{"formula": "adsorbed ClF₃ on an unsupported WSe₂ monolayer", "case": "coverage 0.66 per nm², intact", "xc": "r2SCAN+rVV10", "shortest bond from adsorbate Cl to surface Se [Å]": 2.83, "largest change in Cl-F bond length on adsorption [Å]": 0.054}